Al3CuMg3Ge2 (P31m), Ni substitutional on Ge, 1 in 6 | r²SCAN-L | DOS within ~0.4 eV of E_F 0.267 states/eV per atom
Pt3Co (Pm-3m), Zr substitutional on Co, 1 in 8 | N12 | DOS within ~0.4 eV of E_F 1.289 states/eV per atom | electron spin polarization in an energy window around E_F -40.33 % | largest on-site spin moment 1.857 μB